First-principles data

With HSE12s, we obtain for neutral interstitial P in AlGaInP$_3$ (P1) (24-site supercell) a calculated width of the largest electronic gap close to E$_F$ of 0.798 eV and a calculated gap between the highest occupied and lowest unoccupied levels of 0.000 eV. Calculations on a Mn-for-Co substitution in Co$_4$YNaO$_8$ (F$\bar{4}$3m) (1 out of 8) with HSE06 (remark: doubtful) yield a calculated width of the largest electronic gap close to E$_F$ of 1.944 eV.